DFT results

Ba₃In₂O₅F₂(1 0 0) (space group I4/mmm, tetragonal), outermost layer Ba₃In₂O₅F₂, subsurface Ba₃In₂O₅F₂ / r2SCAN / surface energy σ: 0.86 J/m²
double perovskite La₂ZnRhO₆, neutral V(O), site 4e at 0.26 0.72 0.46, O-rich / r2SCAN / E_f (unrelaxed): 3.69 eV / net moment change: -2 Bohr magnetons
CaHfS₃ (space group Pnma, orthorhombic), V(S), site 4c at 0.47 0.25 0.62 / r2SCAN with HSE06 band edges (remark: further charges may be stable) / zero-phonon line for hole capture in charge state +1: 2.12 eV / Franck–Condon shift for hole capture at charge +1: 0.59 eV / average phonon energy for hole capture in charge state +1: 26 meV / lower bound on the HR factor for hole capture at charge +1: 22.5 / classical activation barrier to radiationless hole capture at a centre of charge +1: 1.00 eV / luminescence band maximum for radiative capture of a hole by the defect with charge +1: 1.53 eV
ZnAlON (space group Pmc2₁, orthorhombic), Al(Zn) / HSE06 / ε(+1/0) − E_v: 3.40 eV / E_c − ε(+1/0): 0.05 eV